Calculated properties

crystal & symmetry & theory & C11 [GPa] & C12 [GPa] & C13 [GPa] & C33 [GPa] & C44 [GPa] \\
\hline
RbAgF2 & R-3m, rhombohedral & PET-MAD-S 1.6 (machine-learned potential) & 17.83 & 13.96 & 24.92 & 71.33 & -0.54 \\